DFT results

crystal; space group; case; method; remark; formation energy [eV]
Sn2Ge3Si3; P3m1; neutral Si-on-Ge antisite (next to 4 Sn), 32-atom cell, from the pure elements; MACE-MPA-0 (machine-learned potential); -; 0.2
BNbO4; I41/amd; neutral B vacancy, 36-atom cell, from the pure elements; SevenNet-l3i5+D3(BJ) (machine-learned potential); -; 10.1
AlN; -; neutral N_Al defect in a sheet, 32-atom cell, Al-rich; SevenNet-0 (machine-learned potential); -; 9.2
La2Ti2O7; Cmc21; neutral F interstitial, 44-atom cell, from the pure elements; r2SCAN+D3(BJ)-ATM; doubtful: it includes the strain energy of another functional's geometry; -1.0
ordered Ta0.25Nb0.75P; Pm; neutral Vac_Ta defect, 32-atom cell, from the pure elements; PET-OMat-S (machine-learned potential); -; 2.2
chalcopyrite ZnGeAs2; I-42d; neutral Vac_Ge defect, 32-atom cell, from the pure elements; AM05; doubtful: it includes the strain energy of another functional's geometry; 2.7
TiO2; C222_1; neutral Vac_Ti defect, 36-atom cell, O-rich; MACE-MPA-0 (machine-learned potential); -; 3.9
Hf3ZrO8; Pmm2; neutral O vacancy (site 6 of 6), 24-atom cell, from the pure elements; DFT (LDA); doubtful: it includes the strain energy of another functional's geometry; 6.8
Si6C5Ge; P1; neutral Vac_Si defect (site 4 of 6), 24-atom cell, from the pure elements; DFT (LDA); doubtful: it includes the strain energy of another functional's geometry; 1.4
WMo2Si6; C222; neutral W_Mo defect, 36-atom cell, from the pure elements; PET-OMat-S (machine-learned potential); -; 0.6
ordered CdSe0.5Te0.5; P3m1; neutral Vac_Se defect, 36-atom cell, from the pure elements; PET-OMat-S (machine-learned potential); -; 2.5
Ge2Sb2Se5; -; neutral Se vacancy (next to 3 Ge and 3 Sb) in a sheet, 36-atom cell, from the pure elements; rev-vdW-DF2; -; 2.0
NaNCO; R3m; neutral N vacancy, 32-atom cell, from the pure elements; rSCAN; doubtful: it includes the strain energy of another functional's geometry; 3.7
W3MoSe4Te4; Cm; neutral Se_i defect, 24-atom cell, from the pure elements; PBE+D3(BJ); -; 3.6
ordered Hf0.5Ti0.5Si2; Amm2; neutral Vac_Si defect (site 2 of 4), 30-atom cell, from the pure elements; rev-vdW-DF2; doubtful: it includes the strain energy of another functional's geometry; 0.7
Hg2TeSe; P-4m2; neutral Hg-on-Se antisite, 32-atom cell, from the pure elements; DFT-PBE; -; 1.6
LiCaMg2; P4/mmm; neutral Mg_i defect, 32-atom cell, from the pure elements; DFT-PBE; -; 0.8
ordered In0.125Ga0.875Se; P3m1; neutral H_i defect, 48-atom cell, from the pure elements; PBE+D3(BJ); doubtful; 1.8
SnZnSe2; R3m; neutral Vac_Sn defect, 28-atom cell, from the pure elements; optB86b-vdW; doubtful: it includes the strain energy of another functional's geometry; 1.7
ordered Sn0.5Si0.5C; P3m1; neutral H_i defect, 32-atom cell, from the pure elements; MACE-MPA-0 (machine-learned potential); -; 0.8
ordered In0.25Al0.75N; P3m1; neutral Vac_N defect (site 2 of 4), 32-atom cell, from the pure elements; MACE-MPA-0 (machine-learned potential); -; 3.8
wurtzite MgTe; P63mc; neutral Mg vacancy, under -0.75% of biaxial strain in the (0001) plane, 36-atom cell, Mg-rich; DFT-PBE; -; 3.9
mullite-type Bi2Al4O9; -; neutral Vac_O defect (site 2 of 4), 30-atom cell, from the pure elements; DFT-PBE; -; 6.3
Ti3MoSi4; Pmmm; neutral Ti vacancy (site 1 of 3), under -1.5% of biaxial strain in the (010) plane (on the ordered crystal's own axes), 32-atom cell, from the pure elements; optB86b-vdW; doubtful: it includes the strain energy of another functional's geometry; 1.4